We ran r2SCAN meta-GGA on an O atom (bonded to 3 Ga and 1 Zn at 1.85 to 2.40 Å) in a-Ga-Zn-O (cation ratio Ga:Zn = 2:1) (sample 3, generated by quenching, no defect introduced) (remark: such values missed their lab check; a learned potential made the glass) and found that its quadrupole coupling C_Q of ¹⁷O is 3.62 MHz and its field-gradient asymmetry η is 0.49.
When Te on P's site next to a vacancy of Ga in zinc-blende GaP (F-43m) (charge +1, spin 3/2, about C3v symmetry, nucleus: Ga with 3 P at 2.34 to 2.35 Å and 1 Te at 2.68 Å, 4.58 Å from the atom with the most spin, mean of 3 alike) is calculated with HSE06 hybrid DFT (remark: the ground state is unsure), the net spin on the atom (in its Voronoi cell) is 0.028 electrons, the net s spin on the atom (in its PAW sphere) is 0.001 electrons, the net p spin on the atom (in its PAW sphere) is 0.017 electrons and the net d spin on the atom (in its PAW sphere) is 0.003 electrons.
When the point defect Fe_Al in cubic AlSb (F-43m, cubic) (defect charge -1, spin moment 4 μB, phonon-electron scattering not included) is calculated with r2SCAN + T-matrix and Boltzmann transport (remark: this method missed its lab check on dopants that give free carriers; the defect's scattering is probably a little low; leaves out scattering by the defect's spin or reorientation), the lattice thermal conductivity at 300 K (1e17 defects/cm³) is 62.7 W/(m K), the lattice thermal conductivity at 300 K (1e18 defects/cm³) is 61.9 W/(m K), the lattice thermal conductivity at 300 K (1e19 defects/cm³) is 55.2 W/(m K), the lattice thermal conductivity at 300 K (1e20 defects/cm³) is 33.1 W/(m K) and the lattice thermal conductivity at 300 K (1e21 defects/cm³) is 12.7 W/(m K).
When CH2CH2I adsorbed on Mo(110) precovered with 1.1 PhMe per nm² (1.75 nm² cell) is calculated with RPBE//rev-vdW-DF2 (remark: the same calculation in rev-vdW-DF2 missed its lab check on clean surfaces; an adsorbed state may be short-lived), the formation energy (against CH4(g), HI(g) and H2(g)) is 2.04 eV.